Computed values

Q: What does r2SCAN+rVV10 give for C10H8Cl2CuN2 (P-1)?
A: The electron effective mass is 11.00 m_e.

Q: What does r²SCAN give for tetragonal Li₃Ac₂InPb₄ (No. 115)?
A: The states at the Fermi level is 0.13 per eV per atom.

Task: estimate the r²SCAN result for cubic CaMgZn₄ (No. 216).
Answer: shear modulus 21.3 GPa, Young's modulus 57.2 GPa, Poisson ratio 0.34, density 5.05 g/cm³, hydrostatic bulk modulus 61.4 GPa and universal anisotropy index 5.3

Task: estimate the r²SCAN result for Zr3IrGa3Ge2 (P-62m).
Answer: bulk modulus 139 GPa

Task: estimate the r2SCAN+rVV10 result for triclinic C₈H₉NO₉Zn (No. 2).
Answer: field gradient Vzz (N) -2.59 ×10²¹ V/m², field gradient's asymmetry (N) 0.17, quadrupole coupling size (N) 1.28 MHz, highest NQR line (N) 1.01 MHz, field gradient Vzz (Zn) 1.77 ×10²¹ V/m² and field gradient's asymmetry (Zn) 0.55

Task: estimate the r²SCAN result for orthorhombic La₂InN (No. 63).
Answer: mean Bader charge (La) 1.37 e, mean Bader charge (In) -0.92 e and mean Bader charge (N) -1.83 e

Task: estimate the r²SCAN result for orthorhombic NaCd₂GaF₈ (No. 65).
Answer: electron effective mass 0.51 m_e

Task: estimate the r2SCAN+rVV10 result for monoclinic K₃BP₂ (No. 15).
Answer: formation energy -0.54 eV/atom

Task: estimate the r²SCAN result for BaLa3In2 (Pm).
Answer: states at the Fermi level 0.58 per eV per atom

Task: estimate the r²SCAN result for orthorhombic Pb₂HgF₆ (No. 71).
Answer: gap slope with pressure -2.5 meV/GPa, calculated gap slope with log volume 0.21 eV, calculated least direct gap slope with log volume -1.03 eV and hydrostatic bulk modulus 81.7 GPa

Task: estimate the r²SCAN result for KNaIrF6 (P312).
Answer: site moments (Ir) 0.53 μB and site moments (F) 0.04 μB

Q: What does r²SCAN give for cubic Hf₆SnSb (No. 200) (remark: metallic, and in good metals electrons carry most of the heat)?
A: The bulk over shear modulus is 3.16, the longitudinal sound speed is 3.63 km/s, the transverse sound speed is 1.71 km/s, the mean sound speed is 1.93 km/s, the Debye temperature is 206 K and the minimum lattice thermal conductivity is 0.51 W/(m K).